Simulation summary

cubic Cs2RbCoH6 in No. 225 | r²SCAN | C11: 41.2 GPa | C12: 15.5 GPa | C44: 15.5 GPa
Sr5Ga6O14 in P21/c | r²SCAN | C46: 2.9 GPa
monoclinic ZnCrO3 in No. 15 | r2SCAN+U | C11: 248 GPa | C12: 136 GPa | C13: 119 GPa | C22: 295 GPa | C23: 127 GPa | C33: 308 GPa
triclinic Ni6Pt5 in No. 1 | r²SCAN | C11: 347 GPa | C12: 157 GPa | C13: 153 GPa | C22: 326 GPa | C23: 159 GPa | C33: 330 GPa
MgInRhO4 in P4122 | r²SCAN | C11: 254 GPa | C12: 117 GPa | C13: 156 GPa | C33: 226 GPa | C44: 73.6 GPa | C66: 33.1 GPa
monoclinic Gd2Ti4O11 in No. 15 | r²SCAN | C11: 173 GPa | C12: 116 GPa | C13: 111 GPa | C22: 316 GPa | C23: 120 GPa | C33: 254 GPa
monoclinic ZnCoF5 in No. 15 | r2SCAN+U (remark: elastically unstable) | C44: -2.6 GPa | C55: 57.3 GPa | C66: 11.4 GPa | C15: 44.2 GPa | C25: -23.3 GPa | C35: -12.1 GPa
monoclinic Co3Ni2Ir3 in No. 12 | r²SCAN | C44: 132 GPa | C55: 78.8 GPa | C66: 112 GPa | C15: 20.6 GPa | C25: -41.4 GPa | C35: 39.4 GPa
tetragonal Ti2Mn2RhIrGe2 in No. 115 | r²SCAN | C11: 388 GPa | C12: 151 GPa | C13: 153 GPa | C33: 386 GPa | C44: 118 GPa | C66: 116 GPa
CaAsO3 in P-1 | r²SCAN | C11: 99.4 GPa | C12: 30.5 GPa | C13: 38.8 GPa | C22: 123 GPa | C23: 37.4 GPa | C33: 114 GPa
orthorhombic Ca2NiPd2 in No. 71 | r²SCAN | C44: 20.8 GPa | C55: 17.0 GPa | C66: 47.4 GPa
orthorhombic La2Cu2Sn3 in No. 63 | r²SCAN | C44: 40.0 GPa | C55: 58.7 GPa | C66: 45.8 GPa
tetragonal Mg3Cu13 in No. 99 | r²SCAN | C11: 154 GPa | C12: 105 GPa | C13: 105 GPa | C33: 159 GPa | C44: 84.2 GPa | C66: 78.9 GPa
monoclinic MnGeF6 in No. 14 | r2SCAN+U | C11: 45.8 GPa | C12: 25.8 GPa | C13: -16.3 GPa | C22: 65.2 GPa | C23: -1.8 GPa | C33: 111 GPa
orthorhombic Ni2Rh in No. 71 | r²SCAN | C44: 144 GPa | C55: 72.7 GPa | C66: 155 GPa
tetragonal K2ScSi4O10F in No. 87 | r²SCAN | C16: 2.2 GPa